Calculations on a substrate-free film of 10 cation layers cut parallel to (0001) from a wurtzite-type GaN crystal (P63mc) (2×2 supercell, 1 N³⁻ per 35 Å² cell moved from the −P face to the +P face) with r2SCAN+rVV10 (remark: not checked against measurements) yield a mean cation q_Bader (cation layer 7 from the +P face) of 1.62 e, a mean cation q_Bader (cation layer 8 from the +P face) of 1.62 e, a mean cation q_Bader (cation layer 9 from the +P face) of 1.62 e and a mean cation q_Bader (cation layer 10 from the +P face) of 1.48 e.